Simulation summary

Calculations on the (110) surface of Mn₃Au₄ (I4/mmm, tetragonal) (11.7-Å-thick slab) with GAM (remark: not the ground state) yield a net magnetic moment of 1.81 μB per atom. With DFT (PBEsol), we obtain for the (101) surface of ZrCo₂Ni₄ (I4/mmm, tetragonal) (11.0-Å-thick slab) a net magnetic moment of 0.59 μB per atom. Calculations on the (100) surface of Y3Fe2B2N3 (I4/mmm) (3.4 Å film) with hybrid DFT (HSE06) yield a net magnetic moment of 0.55 μB per atom. With DFT (r2SCAN), we obtain for the (100) surface of FePd₂Cu (I4/mmm, tetragonal) (9.7-Å-thick slab) a net magnetic moment of 1.01 μB per atom. Calculations on Hf₅VNb₂Co₄ (I4/mmm, tetragonal) with hybrid DFT (HSE06) yield a net magnetic moment of 0.48 μB per atom. As measured, Rh2NiSn (Fm-3m) has a saturation moment per atom of 0.15 μB (L2_1 Heusler, 4.2 K, in 66 kOe field). Calculations on Rh2NiSn (Fm-3m) with hybrid DFT (HSE06) yield a net magnetic moment of 0.35 μB per atom. Calculations on the (10-10) surface of Ti3Pd4In2 (P-3m1) (7.7 Å film) with DFT (PBEsol) yield a net magnetic moment of 0.09 μB per atom. Calculations on a (010)-cut slab of Fe₂Zr₃Si₄ (film thickness ~8 Å, plane indexed on the ordered lattice) with HISS yield a net magnetic moment of 0.52 μB per atom. With DFT (PBEsol), we obtain for the (100) surface of Cr₂MnZnF₈ (C2/m, monoclinic) (10.2-Å-thick slab) (remark: not the ground state) a net magnetic moment of 1.07 μB per atom. Calculations on Rh2Ni (P-3m1) with DFT (PBEsol) yield a net magnetic moment of 0.21 μB per atom. Calculations on the (11-20) surface of Pt3Ni4 (R-3m) (6.6 Å film) with DFT (PBEsol) yield a net magnetic moment of 0.54 μB per atom. Calculations on V₂PdAu₅ (I4/mmm, tetragonal) with DFT (PBEsol) yield a net magnetic moment of 0.82 μB per atom. Calculations on the (001) surface of MnNi5Zn6 (Immm) (5.6 Å film) with DFT (PBEsol) yield a net magnetic moment of 0.30 μB per atom. With DFT (PBEsol), we obtain for the (10-11) surface of Rh₂Co₃ (R-3m, rhombohedral) (6.7-Å-thick slab) a net magnetic moment of 1.27 μB per atom. Calculations on MnCo₂Bi₃S₆ (C2/m, monoclinic) with DFT (r2SCAN) yield a net magnetic moment of 0.34 μB per atom. With r²SCAN+rVV10, we obtain for the (010) surface of SrCuCo₂F₈ (Cmmm, orthorhombic) (3.6-Å-thick slab) a net magnetic moment of 0.58 μB per atom. With PBEsol+SOC, we obtain for EuHCl (P4/nmm) a net magnetic moment of 2.32 μB per atom. With rVV10, we obtain for a 2D sheet of orthorhombic copper germanate (2 ML) (remark: not the ground state) a net magnetic moment of 0.20 μB per atom. Calculations on PtPd₂Ni₄ (R3m, rhombohedral) with DFT (PBEsol) yield a net magnetic moment of 0.54 μB per atom. Calculations on the (11-20) surface of WCo (R-3m, rhombohedral) (5.4-Å-thick slab) with DFT (r2SCAN) yield a net magnetic moment of 0.70 μB per atom. Calculations on CsUTiTe₅ (Pmma, orthorhombic) with hybrid DFT (HSE06) yield a net magnetic moment of 0.25 μB per atom. With DFT (r2SCAN), we obtain for VSnO2 (R-3m) a net magnetic moment of 0.50 μB per atom. Calculations on the (110) surface of TiMnFeCo (F-43m, cubic) (6.1-Å-thick slab) with DFT (r2SCAN) (remark: doubtful) yield a net magnetic moment of 1.52 μB per atom. With DFT (r2SCAN), we obtain for the (110) surface of MoGaO₄ (I4₁md, tetragonal) (6.9-Å-thick slab) a net magnetic moment of 0.17 μB per atom.